Computed values

PET-MAD-S 1.6 (machine-learned potential) run on MgRhZn (P-62m) finished: single-crystal elastic constant C44 = 45.41 GPa, Poisson's ratio (Voigt–Reuss–Hill average) = 0.385, longitudinal sound velocity v_l (polycrystalline) = 4.558 km/s, S-wave velocity of the polycrystalline material = 1.970 km/s, Debye temperature from elastic wave velocities = 263.6 K
PBEsol run on PdNiCuSi (I-4m2) finished: heat of formation = -0.39 eV per atom
r²SCAN run on BMgN2Na (I-4m2), ε_[001] = -2.25%, uniaxial finished: ε_s = 5.7
r²SCAN run on Cd2Cs2Po2S (C2/m), ε_[001] = +1%, uniaxial (remark: without LO-TO splitting) finished: highest phonon wavenumber at q = 0 (without LO–TO splitting) = 312 cm^-1
r2SCAN-L run on AgCu2Ir3Sc6 (Immm) finished: mean density of states in a window of roughly ±0.4 eV centred on E_F = 0.609 states/eV per atom
GFN1-xTB (tight binding) run on ordered Ge0.75Si0.25 (P-4m2) finished: volume = 23.7 Å³ per atom
DD-PBE0 run on B3As2N (Cmc21) finished: theoretical bandgap energy = 2.33 eV
MACE-MPA-0 (machine-learned potential) run on CuCNS (P63mc), +0.5% biaxial strain in the (10-10) plane finished: strain energy = 0.315 meV atom⁻¹, mean in-plane stress σ_∥ (positive = tensile) = 0.569 GPa
r²SCAN run on Au2Pt3 (P-3m1) finished: mean density of states in a window of roughly ±0.2 eV centred on E_F = 0.887 states/eV per atom
PBEsol run on HfNb2 (Cmmm) finished: mean density of states in a window of roughly ±0.2 eV centred on E_F = 1.390 states/eV per atom, Hill-averaged shear modulus G_H = 46.15 GPa, polycrystalline Young's modulus (Hill) = 125.2 GPa, Poisson's ratio (Voigt–Reuss–Hill average) = 0.357, longitudinal sound velocity v_l (polycrystalline) = 4.395 km/s, S-wave velocity of the polycrystalline material = 2.074 km/s
EAM (force field) run on Au4W (R-3m) (remark: without LO-TO splitting) finished: highest phonon wavenumber at q = 0 (without LO–TO splitting) = 135 cm^-1
LDA run on Ca4I2STe (P2/m) finished: volume = 28.1 Å³ per atom
HSE06 run on Ba2CdGa2O6 (C2/m) finished: electron band mass = 0.36 m0
r²SCAN run on Au2PRbS4 (I222) finished: volume = 26.5 Å³ per atom
HSEsol run on Pd4Au (Immm), +1% biaxial strain in the (010) plane finished: theoretical bandgap energy = 0.00 eV
WC run on N2SeTi2 (P-3m1) finished: mean density of states in a window of roughly ±0.2 eV centred on E_F = 0.161 states/eV per atom